We ran r2SCAN on HSE06 geometries on a pair made of aluminum on the hafnium site and hydrogen in an interstitial position in ordered Hf0.5Zr0.5O2 (space group Pc) (polar orthorhombic phase, Hf and Zr in alternate (001) planes, charge -1, spin 1/2, about C1 symmetry, nucleus: O with 2 Hf at 2.13 to 2.26 Å and 2 Zr at 2.15 to 2.21 Å, 2.21 Å from the atom with the most spin) (remark: this charge is never the stable one; in a test radical the isotropic part was over 25% off the all-electron value) and found that its ¹⁷O A_iso is -10.2 MHz and its ¹⁷O anisotropic hfi parameter (A∥ − a)/2 is -4.88 MHz.

We ran hybrid DFT (HSE06) on a pair made of germanium on the zirconium site and niobium on the zirconium site in monoclinic O2Zr (space group P21/c) (charge 0, spin 1/2, about C1 symmetry, nucleus: O with 1 Ge at 1.84 Å and 2 Zr at 2.12 to 2.16 Å, 1.84 Å from the atom with the most spin) (remark: this charge is never the stable one) and found that its ¹⁷O A_iso is -67.5 MHz, its ¹⁷O anisotropic hfi parameter (A∥ − a)/2 is -13.4 MHz, its ¹⁷O quadrupolar coupling constant CQ is -4.64 MHz, its η is 0.38, its N↑ − N↓ in the atom's Voronoi cell is 0.082 electrons and its PAW-sphere s spin population of the atom is 0.008 electrons.

When interstitial Ag in monoclinic HfO2 (space group P21/c) (charge 0, spin 1/2, about C1 symmetry, nucleus: O with 4 Hf at 2.11 to 2.32 Å, 2.9 Å from the atom with the most spin) is calculated with hybrid DFT (HSE06) (remark: this charge is never the stable one), the ¹⁷O A_iso is -14.0 MHz, the ¹⁷O anisotropic hfi parameter (A∥ − a)/2 is -7.17 MHz, the ¹⁷O quadrupolar coupling constant CQ is 0.52 MHz, the η is 0.38, the N↑ − N↓ in the atom's Voronoi cell is 0.066 electrons and the PAW-sphere s spin population of the atom is 0.002 electrons.

When cobalt on the aluminum site in corundum (Al2O3) (charge +1, spin 1/2, about C3 symmetry, nucleus: O with 1 Co at 1.86 Å and 3 Al at 1.88 to 2.04 Å, 1.86 Å from the atom with the most spin, mean of 3 alike) is calculated with r2SCAN on HSE06 geometries (remark: in a test radical the isotropic part was over 25% off the all-electron value), the ¹⁷O A_iso is -6.60 MHz and the ¹⁷O anisotropic hfi parameter (A∥ − a)/2 is -10.7 MHz.

We ran r2SCAN on HSE06 geometries on palladium on the germanium site in rutile GeO2 (charge -1, spin 1/2, about C2h symmetry, nucleus: O with 2 Ge at 1.80 Å and 1 Pd at 2.08 Å, 2.08 Å from the atom with the most spin, mean of 2 alike) (remark: in a test radical the isotropic part was over 25% off the all-electron value) and found that its ¹⁷O A_iso is -145 MHz and its ¹⁷O anisotropic hfi parameter (A∥ − a)/2 is -16.7 MHz.

We ran hybrid DFT (HSE06) on a pair made of sulfur on the oxygen site and zinc on the gallium site in β-Ga2O3 (charge 0, spin 1/2, on the Ga site with 4 O at a mean 1.84 Å and the O site with 3 Ga at a mean 1.91 Å, about Cs symmetry, nucleus: O with 2 Ga at 1.81 to 1.87 Å and 1 Zn at 1.87 Å, 3.02 Å from the atom with the most spin, mean of 2 alike) (remark: this charge is never the stable one) and found that its ¹⁷O A_iso is -8.79 MHz, its ¹⁷O anisotropic hfi parameter (A∥ − a)/2 is -6.50 MHz, its ¹⁷O quadrupolar coupling constant CQ is 5.93 MHz, its η is 0.47, its N↑ − N↓ in the atom's Voronoi cell is 0.036 electrons and its PAW-sphere s spin population of the atom is 0.001 electrons.

When silicon on the yttrium site in cubic O3Y2 (charge 0, spin 1/2, on the Y site with 6 O at a mean 2.28 Å, about C1 symmetry, nucleus: O with 4 Y at 2.21 to 2.31 Å, 2.31 Å from the atom with the most spin) is calculated with hybrid DFT (HSE06) (remark: this charge is never the stable one), the ¹⁷O A_iso is -10.8 MHz, the ¹⁷O anisotropic hfi parameter (A∥ − a)/2 is -1.80 MHz, the ¹⁷O quadrupolar coupling constant CQ is -0.89 MHz, the η is 0.54, the N↑ − N↓ in the atom's Voronoi cell is 0.040 electrons and the PAW-sphere s spin population of the atom is 0.001 electrons.

We ran hybrid DFT (HSE06) on Ir on Ga's site in InGaZnO4 (space group P2/m) (Ga and Zn ordered in rows, charge 0, spin 1, about Cs symmetry, nucleus: O with 2 Zn at 1.96 Å, 1 Ga at 2.04 Å and 1 Ir at 2.10 Å, 2.1 Å from the atom with the most spin) and found that its ¹⁷O A_iso is -47.2 MHz, its ¹⁷O anisotropic hfi parameter (A∥ − a)/2 is -8.11 MHz, its ¹⁷O quadrupolar coupling constant CQ is -2.50 MHz, its η is 0.67, its N↑ − N↓ in the atom's Voronoi cell is 0.200 electrons and its PAW-sphere s spin population of the atom is 0.012 electrons.

When Ga on Si's site next to interstitial Li in alpha-quartz SiO2 (space group P3221) (charge +1, spin 1/2, about C1 symmetry, nucleus: O with 1 Si at 1.70 Å and 1 Ga at 1.93 Å, with the most spin) is calculated with hybrid DFT (HSE06) (remark: HSE06, which gave the structure, may spread the hole too far), the ¹⁷O A_iso is -50.7 MHz, the ¹⁷O anisotropic hfi parameter (A∥ − a)/2 is -127 MHz, the ¹⁷O quadrupolar coupling constant CQ is -13.3 MHz, the η is 0.61, the N↑ − N↓ in the atom's Voronoi cell is 0.836 electrons and the PAW-sphere s spin population of the atom is 0.012 electrons.

When manganese on the hafnium site in tetragonal HfO4Si (space group I41/amd) (charge +1, spin 2, about Cs symmetry, nucleus: O with 1 Si at 1.66 Å and 1 Hf at 2.16 Å, 2.92 Å from the atom with the most spin) is calculated with PBEsol on HSE06 geometries (remark: the ground state is unsure), the ¹⁷O A_iso is -5.88 MHz, the ¹⁷O anisotropic hfi parameter (A∥ − a)/2 is -19.3 MHz, the ¹⁷O quadrupolar coupling constant CQ is -7.35 MHz and the N↑ − N↓ in the atom's Voronoi cell is 0.497 electrons.